Task: estimate the r²SCAN+rVV10 result for the FeSi₂(110)/Cu₂MgSiS₄(010) interface.
Answer: work per unit area to separate the interface into two free surfaces 1.14 J/m², minimum interfacial distance 2.34 angstrom and interfacial dipole 0.65 eV

Task: estimate the r²SCAN+rVV10 result for the CuSe₂(010)/InI(010) interface (remark: this method failed a lab check: work of separation).
Answer: work per unit area to separate the interface into two free surfaces 0.34 J/m²

Task: estimate the r²SCAN+rVV10 result for the Ti₈Se₃(001)/CoAl(110) interface.
Answer: work per unit area to separate the interface into two free surfaces 3.15 J/m², minimum interfacial distance 2.18 angstrom and contact potential -1.29 eV

Q: What does r²SCAN+rVV10 give for the NdCd(100)/Sr₂Nb₂O₇(010) interface (remark: this method failed a lab check: work of separation)?
A: The work per unit area to separate the interface into two free surfaces is 2.04 J/m².

Q: What does r²SCAN+rVV10 give for the TaN(101̄0) (P6̄m2)/Ni₅Ge₃(100) interface?
A: The work per unit area to separate the interface into two free surfaces is 2.41 J/m², the minimum interfacial distance is 1.88 angstrom and the contact potential is 0.60 eV.

Task: estimate the r²SCAN+rVV10 result for the ScAl₃(110)/Ca₂Nb₂O₇(110) interface (remark: this method failed a lab check: work of separation).
Answer: work per unit area to separate the interface into two free surfaces 1.62 J/m²

Q: What does r²SCAN+rVV10 give for the TiO₂(100) (P4₂/mnm)/RbCl(100) interface?
A: The work per unit area to separate the interface into two free surfaces is 0.31 J/m², the minimum interfacial distance is 2.79 angstrom and the interfacial dipole is 0.86 eV.

Q: What does r²SCAN+rVV10 give for the BaCu₂O₂(100)/Li₂O(111) interface?
A: The work per unit area to separate the interface into two free surfaces is 0.78 J/m², the minimum interfacial distance is 1.91 angstrom and the interfacial dipole is 0.18 eV.